Task: estimate the transition-state theory on r2SCAN+rVV10 (no better than guessing on published processes) result for the initial uptake of RuO4 after the inhibitor pivalic acid (100 Pa; a layer with a one-molecule gap in each cell wherever it stays) on bare Cu(111) versus methylated amorphous SiO2 (a model of SiOCH), with 2.8 Si-CH3 and 1.4 OH per nm² (partial pressure of the precursor: 10 Pa) (remark: this method missed its lab check on sticking probabilities; first steps on ideal surfaces, not a film's selectivity; one patch of a glass that a learned potential made; the slab may have a lower form; this approach missed its lab check on selectivity; uptake on Cu(111) is rough; uptake on SiOCH may be too low).
Answer: log10 of the relative uptake rate on Cu(111) versus SiOCH at 150 °C 13.2, log10 of the relative uptake rate on Cu(111) versus SiOCH at 250 °C 11.5 and log10 of the relative uptake rate on Cu(111) versus SiOCH at 350 °C 10.2